Simulation summary

## NbWTi₂C₄ (No. 160)
RPA@r²SCAN results
formation energy: -0.6 eV atom⁻¹

## InGaNAs (No. 156)
rSCAN results
remark: doubtful: it includes the strain energy of another functional's geometry
formation energy: -0.1 eV atom⁻¹